Calculated properties

Task: estimate the DFT-r2SCAN result for Ba2NbO(PO4)2F [P2_1].
Answer: energy above the convex hull 0.0 meV atom⁻¹, E_coh 5.97 eV atom⁻¹ and ρ_calc 4.27 g/cm^3

Q: What does DFT-r2SCAN give for Li2ZnSiO4 [Pmn2_1]?
A: The energy above the convex hull is 0.0 meV atom⁻¹, the E_coh is 5.08 eV atom⁻¹ and the ρ_calc is 3.54 g/cm^3.